First-principles data

Calculations on Be2SeTe (space group #122) with r²SCAN-L yield a hole effective mass (harmonic mean over directions) of 0.442 m_0.
Calculations on an isolated sheet of SbSeCl (space group #11) (3 layers thick) with EV93 yield a hole effective mass (harmonic mean over directions) of 1.416 m_0.
Calculations on CuScSSe (space group #12) with DFT-r2SCAN yield a hole effective mass (harmonic mean over directions) of 0.371 m_0.
With r²SCAN+rVV10, we obtain for Hf2Pt3S7Se3 (space group Cm) a hole effective mass (harmonic mean over directions) of 0.338 m_0.
Calculations on GaInAg2Mg4S8 (space group #38) with DFT-PBEsol yield a hole effective mass (harmonic mean over directions) of 0.713 m_0, a Hill-averaged shear modulus GH of 18.04 GPa, an E_VRH of 49.32 GPa, a maximum zone-centre phonon frequency ω_max of the modelled cell of 359.5 cm⁻¹, a median photon energy of the optical transitions of 6.064 eV and a ΔH_mix relative to Mg2AgInS4 (I-42m) and Mg2AgGaS4 (I-42m) of 3.205 meV atom⁻¹.
Calculations on a sheet of 2H-SnS2 (space group P-3m1) (3 layers) with r²SCAN+rVV10 yield a hole effective mass (harmonic mean over directions) of 0.681 m_0.
With EV93, we obtain for an isolated sheet of ScSbS3 (space group #11) (2 layers thick) a hole effective mass (harmonic mean over directions) of 0.714 m_0.
With rev-vdW-DF2, we obtain for HgMg5O6 (space group #12) (remark: doubtful) a hole effective mass (harmonic mean over directions) of 2.466 m_0.